- arsenic vacancy near the interface between Al2O3 and Ga-terminated GaAs(001), distance into GaAs from interface 1 of 7.6 Å, interface 1 being the upper (001) face of GaAs with cation termination, against Al2O3, neighbours 4 Ga: HSE06 (remark: one site in one model; a metastable level; this method missed its lab check; includes rebonding) trap energy ET − Ev in GaAs band-edge reference, vertical transition 0 → -1 1.13 eV, E(q = -1, geometry of q = 0) − E(q = -1, relaxed geometry) 0.53 eV, trap energy ET − Ev in GaAs band-edge reference, vertical transition -1 → 0 0.11 eV, E(q = 0, geometry of q = -1) − E(q = 0, relaxed geometry) 0.50 eV, 1D configuration coordinate offset ΔQ, charge states 0/-1 13.3 amu^½ Å